Compound  Space group  Functional  E_f [eV/atom]
Eu2Pt2In  C2/c  PBE+U  -0.84
YAl2Si2  P-3m1  DFT-LDA  -0.43
NiPt₂CoSi₄  #6  DFT (PBE)  -0.57
Ta₂CuInO₆  #155  MACE-MPA-0 (machine-learned potential)  -2.14